Computed values

Within DFT-HSE06, N substituting for O in spinel ZnGa2O4 in Fd-3m (12.5% N) is found to have a calculated max. energy gap near EF of 2.326 eV, a calculated energy gap between occupied and unoccupied states of 0.000 eV, a net spin magnetization integrated over the cell of 1 Bohr magnetons and a highest spin magnetic moment among all atomic sites of 0.501 Bohr magnetons.